First-principles data

(101) surface of α-cristobalite SiO$_2$ with a single-silanol density of 4.9 nm⁻², surface O atom (bonded to H and Si, and to Hf of the adsorbate; level with the adsorbate-free surface's top heavy atom) beside the adsorbed product of the step O-HfI3* + H2S → O-HfI2(SH)* + HI (earlier: HfI4 binds at O-H and loses I as HI), adsorbate coverage of 0.61 per nm² / PBEsol ΔSCF on r²SCAN+rVV10 geometries (remark: its lab check passed, but had no case like this; the product may have lower forms) / core-level O 1s binding energy (from the vacuum level of the adsorbate-free surface, calibrated to one measured line) 539.32 eV / core-level O 1s binding-energy shift (relative to the substrate's own line) 1.38 eV